Computed values

Formula, Case, Functional, Remark, Result
a-HfO₂ with an OH site density of 6.7 sites/nm², "reaction Hf(NMe2)4 → HfC8H24N4(H)* (in which the surface's O-H bond parts, with what it took from the surface in brackets; Hf(NMe2)4 = tetrakis(dimethylamido)hafnium) at a full inhibitor layer of (3-aminopropyl)triethoxysilane (bound by APTES + H* → SiC7H18NO2* + C2H6O; 1.7 per nm²), less one molecule per cell,, 1.19 nm² cell, gas at 10 Pa", transition-state theory on optB88-vdW//r²SCAN+rVV10, "not checked against measurements; from a constrained structure, not a true saddle; one patch of a glass that a learned potential made; the reference layer relaxed to a lower form; with estimated vibrations", "log10 of the first-order rate constant for reaction of the adsorbed species, in s⁻¹, at 250 °C 9.4"
bare TiN(100) surface, "bis(N,N'-diisopropylacetamidinato)manganese adsorbed, 1.78 nm² cell", transition-state theory on r²SCAN+rVV10, not checked against measurements, activation energy for molecular desorption from the Arrhenius equation at 250 °C 2.49 eV; log10 of the pre-exponential factor for molecular desorption in s⁻¹ at 250 °C 23.6; decadic logarithm of the molecular desorption rate constant in s⁻¹ at 150 °C -6.1; decadic logarithm of the molecular desorption rate constant in s⁻¹ at 250 °C -0.4; decadic logarithm of the molecular desorption rate constant in s⁻¹ at 350 °C 3.4; decadic logarithm of the molecular desorption rate constant in s⁻¹ at 450 °C 6.2